HSE06 hybrid DFT run on praseodymium oxysulphide in #164 finished: dS/dΩ of the strongest Raman line with ω > 50 cm⁻¹ (HSE06) = 168.2 10⁻⁹ per cm and steradian, sum of HSE06 scattering efficiencies of all Raman peaks above 50 cm⁻¹ excluding longitudinal optical phonons = 453.3 10⁻⁹ per cm and steradian, integrated intensity of the strongest Raman mode normalized to the total spectral area, calculated with HSE06 = 37 %, highest zone-centre vibrational wavenumber from HSE06, excluding the LO shift = 424 cm^-1